Simulation summary

| crystal | symmetry | system | method | result |
|---|---|---|---|---|
| indium phosphide | F-43m, #216 | C_In at the In core of the 30° Shockley partial dislocation, Burgers vector 1/6⟨112⟩, line along ⟨110⟩, glide plane (111), core structure: glide set, with its core atoms paired along the line, one defect per 16.7 Å of line | r²SCAN | dNN(C) at the dislocation core, q = +1 1.83 angstrom; Löwdin charge on C at the dislocation core in charge state +1 -0.70 e; core-centre distance of the minimum-energy site, charge +1 0.9 angstrom; excess Voronoi volume of its most stable site in the clean dislocation core, for charge state +1 5.0 % |
| aluminum nitride | P63mc, #186 | C_Al at a c-type screw threading dislocation, Burgers vector [0001], line along [0001], lowest core structure found, one defect per 10.0 Å of line | r²SCAN | nearest-neighbour distance of C in the bulk, charge state +1 1.57 angstrom; Lowdin charge of C, bulk defect in charge state +1 0.46 e |
| silicon carbide | P63mc, #186 | substitutional C on the Si site at the Si-core 90° Shockley partial in the basal plane, 4H polytype, Burgers vector 1/3⟨1-100⟩, line along ⟨11-20⟩, glide plane (0001), core structure: glide set, with the single-period reconstruction, one defect per 12.3 Å of line | r²SCAN | nearest-neighbour distance of C in the bulk, charge state 0 1.67 angstrom; Lowdin charge of C, bulk defect in charge state 0 0.11 e; defect-induced volume change upon relaxation in the bulk, charge 0 -9.8 Å³ |